Calculated properties

[DFT-LDA] HfZrCS (space group P-6m2, No. 187): electronic density of states near the Fermi level (within about 0.4 eV) = 0.222 states/eV per atom
[GGA-PBEsol] Fe3Pt2Pd3 (space group P-4m2, No. 115), Zn substituting for Pt (Zn_Pt) (next to 4 Fe and 8 Pd), x_Zn = 25%: electronic density of states near the Fermi level (within about 0.4 eV) = 0.878 states/eV per atom, spin polarisation of the electronic states near the Fermi level = -52.75 %, cell spin magnetic moment = 20.31 Bohr magnetons, maximum site-projected spin moment = 2.961 Bohr magnetons
[GGA-PBEsol] Ag2Cr2TiSe6 (space group P-31m, No. 162): electronic density of states near the Fermi level (within about 0.4 eV) = 0.275 states/eV per atom, spin polarisation of the electronic states near the Fermi level = 17.12 %, maximum site-projected spin moment = 2.846 Bohr magnetons
[HSE] HfZrTi2N4 (space group R-3m, No. 166), O substituting for N (O_N) (next to 3 Hf and 3 Ti), x_O = 25%: electronic density of states near the Fermi level (within about 0.4 eV) = 0.327 states/eV per atom
[r2SCAN+SOC] MoRh2 (space group Pnma): electronic density of states near the Fermi level (within about 0.4 eV) = 0.649 states/eV per atom
[BEEF-vdW] TaNbMoP3 (space group Amm2, No. 38): electronic density of states near the Fermi level (within about 0.4 eV) = 0.314 states/eV per atom
[AM05] NbMo4Pt2Cu (space group P-4m2, No. 115), neutral Nb on the Pt site (Nb_Pt), cell size N_atoms = 32: electronic density of states near the Fermi level (within about 0.4 eV) = 0.764 states/eV per atom
[r2SCAN+D3(BJ)] WC-type ZrTe, Na substituting for Zr (Na_Zr), x_Na = 6.25%: electronic density of states near the Fermi level (within about 0.4 eV) = 0.402 states/eV per atom
[HSE] LaIrCoSi2 (space group I-4m2, No. 119), Ni substituting for Co (Ni_Co), 1-in-5 replacement: electronic density of states near the Fermi level (within about 0.4 eV) = 0.287 states/eV per atom
[GGA-PBEsol] RuAg2Zn5 (space group Fmmm, No. 69), neutral vacancy on the Ru sublattice (V_Ru), cell size N_atoms = 32: electronic density of states near the Fermi level (within about 0.4 eV) = 0.347 states/eV per atom
[TM] Y6NiSn2 (space group P-62m, No. 189), Ge substituting for Sn (Ge_Sn), 1-in-6 replacement: electronic density of states near the Fermi level (within about 0.4 eV) = 1.328 states/eV per atom
[r2SCAN+SOC] La2NiCuGe2 (space group P-6m2, No. 187), Lu substituting for La (Lu_La), 1-in-8 replacement: electronic density of states near the Fermi level (within about 0.4 eV) = 0.625 states/eV per atom
[r²SCAN] Ge5Si4C (space group Imm2, No. 44), neutral Si on the Ge site (Si_Ge) (site 2 of 5), cell size N_atoms = 50 (remark: doubtful: the average over energy may be far from the value at the Fermi level itself, and can even change the other way): electronic density of states near the Fermi level (within about 0.4 eV) = 0.054 states/eV per atom
[r2SCAN+SOC] PtPdSi (space group Pm, No. 6): electronic density of states near the Fermi level (within about 0.4 eV) = 0.208 states/eV per atom
[HSE] CaPt4Al6 (space group P-6m2, No. 187), neutral Pt on the Ca site (Pt_Ca), cell size N_atoms = 66: electronic density of states near the Fermi level (within about 0.4 eV) = 0.321 states/eV per atom
[MS-B86bl] PdAl2 (space group Pnma, No. 62): electronic density of states near the Fermi level (within about 0.4 eV) = 0.236 states/eV per atom
[DFT-LDA] NiAl (space group I4_1/amd, No. 141), Ga substituting for Al (Ga_Al), 1-in-18 replacement: electronic density of states near the Fermi level (within about 0.4 eV) = 0.276 states/eV per atom
[optB88-vdW] NbRuSi (space group P-62m, No. 189): electronic density of states near the Fermi level (within about 0.4 eV) = 0.705 states/eV per atom
[HSE12] WRh6Sn (space group P4/mmm, No. 123), neutral vacancy on the Rh sublattice (V_Rh) (next to 8 Rh and 4 Sn), cell size N_atoms = 32: electronic density of states near the Fermi level (within about 0.4 eV) = 0.320 states/eV per atom
[r2SCAN+SOC] YRhPt2 (space group P4/mmm, No. 123), neutral Y on the Pt site (Y_Pt), cell size N_atoms = 32: electronic density of states near the Fermi level (within about 0.4 eV) = 0.706 states/eV per atom
[BEEF-vdW] Sr2PtCuAl4 (space group Pm, No. 6): electronic density of states near the Fermi level (within about 0.4 eV) = 0.439 states/eV per atom
[r²SCAN] CaCo6As4 (space group P-6m2, No. 187): electronic density of states near the Fermi level (within about 0.4 eV) = 0.666 states/eV per atom
[GGA-PBEsol] CoNiCu3Al5 (space group P4mm, No. 99): electronic density of states near the Fermi level (within about 0.4 eV) = 0.277 states/eV per atom, spin polarisation of the electronic states near the Fermi level = -5.59 %, maximum site-projected spin moment = 0.502 Bohr magnetons
[GGA-PBEsol] Ba4Pd2Au (space group R-3m, No. 166): electronic density of states near the Fermi level (within about 0.4 eV) = 0.574 states/eV per atom
[HSE] Y9CuPd23Au3 (space group Cm, No. 8): electronic density of states near the Fermi level (within about 0.4 eV) = 0.297 states/eV per atom
[HSE] YZn6Ga2 (space group P4/mmm), La substituting for Y, 1 in 4: electronic density of states near the Fermi level (within about 0.4 eV) = 0.208 states/eV per atom
[r2SCAN+rVV10] TiFe2Ga (space group Fm-3m, No. 225), neutral Ga on the Ti site (Ga_Ti), cell size N_atoms = 32 (remark: doubtful): electronic density of states near the Fermi level (within about 0.4 eV) = 0.866 states/eV per atom, spin polarisation of the electronic states near the Fermi level = -46.29 %, cell spin magnetic moment = 29.07 Bohr magnetons, maximum site-projected spin moment = 2.516 Bohr magnetons
[DFT-LDA] Sr3Ag9Zn2 (space group Immm, No. 71), Ca substituting for Sr (Ca_Sr) (16-fold site), x_Ca = 11.1%: electronic density of states near the Fermi level (within about 0.4 eV) = 0.378 states/eV per atom
[LAK] WPd12In3 (space group P4/mmm, No. 123), neutral vacancy on the Pd sublattice (V_Pd) (site 3 of 5), cell size N_atoms = 32: electronic density of states near the Fermi level (within about 0.4 eV) = 0.409 states/eV per atom
[BEEF-vdW] Ga7AlN5As3 (space group Cm, No. 8), neutral Ga on the As site (Ga_As) (site 1 of 3), cell size N_atoms = 32: electronic density of states near the Fermi level (within about 0.4 eV) = 0.098 states/eV per atom
[r2SCAN+rVV10] LiFePb2O6 (space group R3, No. 146), neutral vacancy on the Fe sublattice (V_Fe), cell size N_atoms = 40 (remark: doubtful: the cells may be in different spin or electronic states, so their differences needn't come from the stated change): electronic density of states near the Fermi level (within about 0.4 eV) = 0.091 states/eV per atom, spin polarisation of the electronic states near the Fermi level = -93.25 %, cell spin magnetic moment = 6.018 Bohr magnetons, maximum site-projected spin moment = 1.668 Bohr magnetons
[r2SCAN+SOC] Ba3MgY3Se8 (space group R-3m): electronic density of states near the Fermi level (within about 0.4 eV) = 0.217 states/eV per atom